YBiMg2O6 (R3, no. 146), 300 K; r2SCAN; κ_ph ∥ a 7.8 W/m·K; lattice thermal conductivity along the b axis 7.8 W/m·K; lattice part of the thermal conductivity along c 7.5 W/m·K
Sc6WO12 (R-3, no. 148), 300 K; r2SCAN; κ_ph ∥ a 5.5 W/m·K; lattice thermal conductivity along the b axis 5.5 W/m·K; lattice part of the thermal conductivity along c 7.1 W/m·K
apatite-type Ba2La3Si3O12F, 600 K; r2SCAN; κ_ph ∥ a 1.6 W/m·K; lattice thermal conductivity along the b axis 1.6 W/m·K; lattice part of the thermal conductivity along c 1.5 W/m·K
alpha-silver difluoride, 300 K; r2SCAN; lattice component of thermal conductivity (κ_l) 3.2 W/m·K; lattice contribution to thermal conductivity in the isotopically pure limit 3.2 W/m·K; phonon thermal conductivity κ_ph in grains of size 100 nm 2.8 W/m·K; lattice thermal diffusivity α_L 1.2 mm²/s; isochoric volumetric heat capacity 2.66 MJ/(m³ K); anharmonic phonon linewidth as a percentage of phonon frequency (weighted by heat capacity) 4.2